Calculated properties

Q: What does DFT (r2SCAN) give for Ca2Mg3Pt2 (space group C2/m)?
A: The spectral width of the hyperbolic regime is 0.00 eV and the average interband ε₂ between 800 and 2500 nm is 35.

Q: What does DFT (r2SCAN) give for Sr₃Mg₇Au₄ (space group C2/m)?
A: The spectral width of the hyperbolic regime is 0.00 eV and the average interband ε₂ between 800 and 2500 nm is 47.

Q: What does DFT (r2SCAN) give for TaMo₃ (space group Imma)?
A: The spectral width of the hyperbolic regime is 0.00 eV and the average interband ε₂ between 800 and 2500 nm is 45.

Q: What does DFT (r2SCAN) give for Ta5RhPt4 (space group P4/mmm)?
A: The spectral width of the hyperbolic regime is 0.00 eV and the average interband ε₂ between 800 and 2500 nm is 30.